Calculated properties

At the r2SCAN+rVV10 level, orthorhombic BiCa3As (space group No. 59) shows a formation energy from the elements of -1.22 eV per atom. At the r2SCAN meta-GGA level, Sc2P3N7 (space group P-421m) shows a formation energy from the elements of -1.22 eV per atom. According to r2SCAN meta-GGA, orthorhombic Sc3P2 (space group No. 62) has a formation energy from the elements of -1.43 eV per atom. According to r2SCAN meta-GGA, rhombohedral Cr2SrRb2O8 (space group No. 166) has a formation energy from the elements of -2.34 eV per atom.